Benchmark for Th2S5 (Pbcn)

Density
- calculated, DFT (r2SCAN): 6.9 g/cm³
- expt.: 6.92 g/cm³ (pycnometry)
- expt.: 6.99 g/cm³ (orthorhombic, single crystal, X-ray density)